DFT results

compound; symmetry; method; remark; B/G; longitudinal wave velocity [km/s]; speed of sound (transverse waves) [km/s]; average sound speed v_avg [km/s]; Debye temperature [K]; minimum lattice thermal conductivity [W/mK]
CuRhTi6; I4/mmm; r2SCAN; metallic, and in good metals electrons carry most of the heat; 2.33; 6.02; 3.15; 3.52; 418; 1.1